Computed values

| Compound | Symmetry | System | Functional | Remark | Result |
|---|---|---|---|---|---|
| wurtzite AlN | P63mc | Li on Al's site next to interstitial H, charge 0, Cs but nearly C3v symmetry, atom: the defect's Li, with 1 H, 4 N and 3 Al as neighbours | r2SCAN | - | on-site IFC along the stiffest principal axis (rest of the lattice fixed) 8.90 eV/Å²; self-force constant along the middle principal axis with the rest of the lattice frozen 5.62 eV/Å²; self-force constant along the softest principal axis with the rest of the lattice frozen 4.45 eV/Å² |
| oxygen vacancy in amorphous In–Ga–Zn–O (In:Ga:Zn = 10:1:1) | - | 177-atom sample no. 3 | DD-PBE0 + transition-state theory with r2SCAN prefactors | a learned potential made the glass; not checked against measurements; corrected for the glass's own relaxation | E_a of defect diffusion in charge state +2, 100–400 °C 1.42 eV; log10 of the diffusion pre-exponential factor D_0 in cm²/s, charge state +2, 100 to 400 °C -0.7 |
| a-InGaZnO (In:Ga:Zn = 5:1:6) | - | O atom (bonded to 2 In and 1 Zn; 2.36 Å from the defect) at an O vacancy (charge 0; the missing O was bonded to 3 In; nearest metals In at 1.3 Å, In at 2.2 Å, In at 3.0 Å, Zn at 3.3 Å and In at 3.3 Å) | HSE06 on r2SCAN geometries | such values missed their lab check; a learned potential made the glass; includes a lasting rearrangement of the glass | C_Q(¹⁷O) 5.30 MHz |
| NH2(a) → NH(a) + H(a) on the Ir(211) facet | - | - | RPBE//rev-vdW-DF2 | - | transition-state energy relative to the adsorbed reactant 1.51 eV |